Simulation summary

Crystal; System; Method; Remark; Mean nearest-neighbor distance of Ge [Å]; Displacement of Ge from the lattice site [Å]; Mean nearest-neighbor distance of the replaced atom in the undoped host [Å]
BAs (F-43m) with a substitutional germanium concentration of 2.3×10²¹ cm⁻³ (6.25% of the boron sublattice); neutral dopant in a -43m configuration, repeated periodically, cell clamped at the dopant-free r2SCAN lattice; r2SCAN meta-GGA; not checked against measurements; 2.321; 0.00; 2.072